DFT-PBE predicts that beta-molybdenum disilicide (space group P6$_2$22) (remark: doubtful: the gap is so narrow that the bands may be crossed or inverted) has a calculated band-gap energy of 0.1 eV. LAK predicts that SnNbO3 (space group Pm-3m) has a calculated band-gap energy of 0.0 eV.